DD-PBE0 on HSE06 geometries gives a zirconium dopant on an aluminum site in alpha-aluminum oxide (charge -1, spin 1, about C3 symmetry, nucleus: O with 4 Al at 1.86 to 2.00 Å, 3.27 Å from the atom with the most spin, mean of 3 alike) a Fermi contact hyperfine coupling a_iso of ¹⁷O of -1.90 MHz, an anisotropic ¹⁷O hyperfine coupling constant b (A∥ = a + 2b) of -0.43 MHz, an eQV_zz/h at the ¹⁷O nucleus of 2.12 MHz and a spin density integrated over the atom's Voronoi cell of 0.009 electrons.